Computed values

| Compound | Symmetry | Case | Functional | tin isomer shift referenced to SnO2 or CaSnO3 [mm/s] | QS(Sn) [mm/s] | Electric field gradient (EFG) V_zz at tin nuclei [×10²¹ V/m²] | EFG asymmetry (Sn) |
|---|---|---|---|---|---|---|---|
| platinum tin germanide Pt3Sn2Ge2 | C2/m | 119Sn nuclear gamma resonance (NGR) spectrum | r2SCAN meta-GGA | 2.07 | 0.72 | -8.43 | 0.41 |
| SnMo6S8 | R-3 | 119Sn Mössbauer spectrum | r2SCAN meta-GGA | 3.92 | 1.02 | -12.3 | 0.00 |
| KSnBrF2 | P21/m | 119Sn Mössbauer spectrum | r2SCAN+rVV10 | 3.65 | 1.82 | -21.8 | 0.23 |
| potassium neptunium tin sulfide K2NpSnS4 | P2/m | 119Sn nuclear gamma resonance (NGR) spectrum | r2SCAN+rVV10 | 3.87 | -0.13 | 1.50 | 0.31 |
| BaSnAs | P4/nmm | 119Sn Mössbauer spectrum | r2SCAN+rVV10 | 2.47 | 1.90 | -22.9 | 0.00 |
| Sr-Au-Sn compound SrAu11Sn | C2/m | 119Sn nuclear gamma resonance (NGR) spectrum | r2SCAN meta-GGA | 1.72 | 1.08 | -12.2 | 0.65 |
| Ca-In-Sn compound Ca8InSn2 | C2/m | 119Sn nuclear gamma resonance (NGR) spectrum | r2SCAN meta-GGA | 1.84 | 0.30 | 3.20 | 0.97 |
| cobalt indium tin oxide CoIn2SnO6 | R3 | 119Sn nuclear gamma resonance (NGR) spectrum | r2SCAN meta-GGA | 0.27 | -0.21 | 2.58 | 0.00 |
| Ta6Mo5Sn | Immm | 119Sn Mössbauer spectrum | r2SCAN meta-GGA | 1.36 | -0.26 | 2.99 | 0.64 |
| Tb-Pt-Sn compound TbPtSn | P-62m | 119Sn nuclear gamma resonance (NGR) spectrum | r2SCAN meta-GGA | 1.63 | -0.65 | 7.55 | 0.53 |
| Ce-Ru-Sn compound Ce2Ru2Sn | Cmmm | 119Sn nuclear gamma resonance (NGR) spectrum | r2SCAN meta-GGA | 1.97 | 1.92 | -23.1 | 0.08 |
| magnesium rhodium tin silicide Mg2Rh5SnSi2 | P4/mbm | 119Sn nuclear gamma resonance (NGR) spectrum | r2SCAN meta-GGA | 1.48 | -0.48 | 5.74 | 0.00 |